DFT results

## Fe-Pt-Pd-Ni compound Fe3Pt3Pd2Ni4 [Pmm2, no. 25]
DFT-PBE results
density of states within about 0.4 eV of the Fermi level: 0.972 states/eV per atom
spin polarisation near the Fermi level: -52.09 %
largest spin moment on one atom: 3.154 μB

## Ti8C5 (titanium carbide) [R-3m, no. 166], -2.25% equibiaxial strain in (0001), other strain components zero
DFT-PBE results
density of states within about 0.4 eV of the Fermi level: 0.499 states/eV per atom
energy relative to the unstrained cell: 18.88 meV/atom
mean in-plane stress, positive in tension: -11.22 GPa

## Si8C7Ge [Pm, no. 6], uniaxially strained by +1.5% along [001]
DFT-PBE results
density of states within about 0.4 eV of the Fermi level: 0.085 states/eV per atom
energy relative to the unstrained cell: 2.518 meV/atom
uniaxial stress, positive in tension: 4.683 GPa

## Au-In-Sn compound Au2In6Sn [P-3m1, no. 164], P-3m1 configuration, 33% heteroatomic pairs
DFT-r2SCAN results
remark: doubtful
density of states within about 0.4 eV of the Fermi level: 0.316 states/eV per atom

## IrMn [P4/mmm], +1.2% biaxial strain in the (001) plane
DFT-PBEsol results
density of states within about 0.4 eV of the Fermi level: 1.000 states/eV per atom
largest spin moment on one atom: 2.210 μB
energy relative to the unstrained cell: 4.422 meV/atom
mean in-plane stress, positive in tension: 4.864 GPa

## Zn3Al2Ge3N8 [Cmm2, no. 35], at 5 GPa
DFT-PBEsol results
remark: doubtful
density of states within about 0.4 eV of the Fermi level: 0.024 states/eV per atom

## Mg-Al compound MgAl2 [Cmcm, no. 63]
PBE+D3(BJ) results
density of states within about 0.4 eV of the Fermi level: 0.393 states/eV per atom
energy relative to the I4/mmm order: 16.06 meV/atom

## SbVS4 [P-6m2, no. 187], ferromagnetic
PBE+D3(BJ) results
density of states within about 0.4 eV of the Fermi level: 0.503 states/eV per atom
spin polarisation near the Fermi level: -17.01 %
largest spin moment on one atom: 0.786 μB